Computed values

| Crystal | Space group | Case | Theory | Remark | Result |
|---|---|---|---|---|---|
| FePtCo14 | No. 38 | - | HISS | - | computed band gap 0.00 eV |
| Sc2Si4O11 | P-1 | - | r²SCAN+D3(BJ) | - | volume 14.3 Å³/atom |
| GaNbO4 (gallium niobate) | No. 12 | +3% (001) biaxial strain | HSE06 | - | computed smallest direct gap 5.195 eV |
| La4SnPbO10 | No. 10 | ε_[010] = +1.5%, uniaxial | HSE06 | - | computed band gap 2.70 eV |
| MnS2 | Fmm2 | - | r²SCAN-L | - | net moment 0.97 μB/atom |
| KNa2Au3AsP | No. 1 | - | HSE06 | doubtful: it includes the strain energy of another functional's geometry | energy relative to the R3m order 0.661 meV/atom |
| La3AuN3 | No. 123 | - | HSE06 | - | lowest optical phonon at the zone centre (negative if imaginary) 83.96 cm⁻¹ |
| Li2HgSiS2Se2 | No. 42 | - | BEEF-vdW | - | volume 23.0 Å³/atom |
| MnTe3 | No. 11 | - | rev-vdW-DF2 | - | density 7.007 g/cm³; mean distance to the nearest neighbour 2.717 Å; lattice constant a 6.273 Å; lattice constant b 3.622 Å; lattice constant c 9.649 Å; β of the conventional cell 108.9 ° |
| C6H3Cl3 | No. 15 | -2.4% biaxial (001) strain at constant perpendicular cell length | rVV10 | - | computed band gap 3.35 eV |
| cubic calcium manganite | - | - | r2SCAN | not the ground state | volume 10.4 Å³/atom |
| In5GaP6 | No. 156 | +2% (0001) biaxial strain | HSE06@PBE | - | computed smallest direct gap 0.975 eV |
| Mg2Hg3ZnS6 | No. 156 | external pressure of 0.5 GPa | HSE06 | - | change in volume -0.808 % |
| Ga6AlAs6Sb | No. 160 | +3% (11-20) biaxial strain | PBEsol | - | volume 24.6 Å³/atom |
| C6H8B2O4 | No. 2 | +2.4% (010) biaxial strain | N12-SX | - | computed band gap 4.37 eV |
| LaEuAg2Cu2Ge4 | C222 | - | HSEsol | - | density of states within about 0.2 eV of the Fermi level 0.234 states/eV per atom; spin polarisation near the Fermi level 5.10 %; largest spin moment on one atom 6.930 μB |